DFT results

1. amorphous oxide of In and Zn in the atomic ratio 1:1, O atom (bonded to 2 In and 2 Zn; 3.94 Å from the defect) at interstitial H (charge -1; as H on metal; nearest metals In at 1.8 Å, Zn at 2.3 Å, Zn at 2.6 Å, Zn at 2.7 Å and In at 3.2 Å): r²SCAN (remark: such values missed their lab check; a learned potential made the glass; usually not the lowest form at this charge) quadrupole coupling C_Q of ¹⁷O -1.25 MHz, field-gradient asymmetry η 0.13
2. am-InGaZnO4, O atom (bonded to 2 In and 1 Ga; 3.93 Å from the defect) at an O vacancy holding two H (charge 0; as two H on metals; the missing O was bonded to 1 Ga and 2 Zn; nearest metals Zn at 1.5 Å, Zn at 2.7 Å, Zn at 2.8 Å, Zn at 3.5 Å and Ga at 3.5 Å): HSE06 on r²SCAN geometries (remark: such values missed their lab check; a learned potential made the glass; the structure isn't a minimum in HSE06; includes a lasting rearrangement of the glass) quadrupole coupling C_Q of ¹⁷O 5.52 MHz